Simulation summary

optB88-vdW predicts that SrBi₂O₄ (No. 12) (uniaxial [001] strain of +2%) has a calculated smallest direct gap of 2.794 eV. HSE12+SOC predicts that Ag2GeTe3 (Cm) has a density of states within about 0.4 eV of the Fermi level of 0.093 states/eV per atom. mBEEF gives LaInTe₂ (No. 160) a hole mass (harmonic mean over directions) of 0.311 m_e. GAM predicts that Ba₃PtO₄ (No. 139) has a mean electron mass of 0.86 electron masses.